At the vdW-DF level, IrCu (P4mm) shows an atomic volume of 14.0 A^3/atom. According to DFT-PBEsol, TaRh2Al (P4/mmm) has an atomic volume of 14.3 A^3/atom.